Within GGA-PBEsol, a 2D slab of MoW3S8 (remark: doubtful: the cell and its end members may not have kept one structure) is found to have an energy of mixing from MoS2 and WS2 as such sheets of -1.576 meV/atom.